Computed values

compound & system & theory & remark & result \\
\hline
dried amorphous SiO$_2$ surface with strained, exposed Si and a free OH density of 1.4 nm⁻² & Si atom (bonded to 3 C and N) of intact adsorbed trimethyl(pyrrolidino)silane, coverage 0.69 per nm² & HSE06 ΔSCF on r2SCAN+rVV10 geometries & its lab check passed, but had no case like this; one small patch, and a learned potential made the glass; the surface is metastable, as it has a lower form & silicon 2p3/2 ionisation energy referred to the adsorbate-free surface's vacuum level after calibration against a single measured line 107.28 eV; ΔBE(Si 2p3/2) vs. the substrate peak -1.57 eV \\
Si(100)-(2×1) with two F atoms per dimer, one at each end & surface Si atom (bonded to F and 3 Si, and to N of the adsorbate; 1.3 Å below the adsorbate-free surface's top heavy atom) beside intact adsorbed HNMe2, coverage 0.85 per nm² & HSE06 ΔSCF on r2SCAN+rVV10 geometries & - & silicon 2p3/2 ionisation energy referred to the adsorbate-free surface's vacuum level after calibration against a single measured line 107.09 eV; ΔBE(Si 2p3/2) vs. the substrate peak 1.36 eV \\
clean (0001) surface of β-Si$_3$N$_4$ & surface Si atom (bonded to 3 N, and to N of the adsorbate; 0.2 Å below the adsorbate-free surface's top heavy atom) beside intact adsorbed SiMe3(NMe2), coverage 0.67 per nm² & HSE06 ΔSCF on r2SCAN+rVV10 geometries & its lab check passed, but had no case like this; the surface is metastable, as it has a lower form; at best metastable, as a reacted form is lower & silicon 2p3/2 ionisation energy referred to the adsorbate-free surface's vacuum level after calibration against a single measured line 106.96 eV; ΔBE(Si 2p3/2) vs. the substrate peak 0.15 eV \\
clean NiSi(010) surface (indexed in Pnma with b as the shortest axis) & surface Si atom (bonded to 4 Ni, and to N of the adsorbate; 0.1 Å above the adsorbate-free surface's top heavy atom) beside adsorbed atomic N, coverage 0.89 per nm² & PBEsol ΔSCF on r2SCAN+rVV10 geometries & its lab check passed, but had no case like this; the thin slab distorts; the surface is metastable, as it has a lower form & silicon 2p3/2 electron binding energy below the Fermi level after calibration against a single experimental peak 99.84 eV; ΔBE(Si 2p3/2) vs. the substrate peak 0.07 eV \\